Calculated properties

## ordered Cd0.2Zn0.8S0.4Se0.6 (#160), biaxially strained by -2.4% in the (0001) plane
optPBE-vdW results
electron effective mass m*: 0.12 mₑ

## POF (#4), ε_[001] = +1.2%, uniaxial
LDA results
electron effective mass m*: 1.33 mₑ

## C14H4Se12 (#2)
r2SCAN+D3(BJ) results
electron effective mass m*: 2.24 mₑ

## He (#225)
mTASK results
electron effective mass m*: 1.04 mₑ

## Ca3AlN3 (Cmcm)
PBEsol results
remark: doubtful: the gap is so narrow that the bands may be inverted
electron effective mass m*: 0.17 mₑ

## MgGeO2 (I4mm)
r2SCAN+D3(BJ) results
electron effective mass m*: 0.50 mₑ

## MoS2 (molybdenum sulfide) (#187), at 2 GPa
rev-vdW-DF2 results
electron effective mass m*: 0.59 mₑ
experiment: MoS2 (P63/mmc): electron mass = 0.85 m_e (approximate, electron-doped surface layer, density of order 1e13 cm-2, ARPES)

## ScOI (Pmmn)
LDA (VWN) results
electron effective mass m*: 1.35 mₑ